Calculated properties

[r²SCAN+rVV10] triclinic YPSe₄ (P1̄): electron mass (at 11° from [110]) = 0.54 m_e, electron mass (at 20° from [1−10]) = 0.67 m_e, electron mass (at 18° from c) = 2.6 m_e
[r²SCAN+rVV10] monoclinic C₇H₁₁ClN₂OS (C2): electron mass (normal to the bc plane) = 13 m_e, electron mass (along b) = 20 m_e, electron mass (along c) = 47 m_e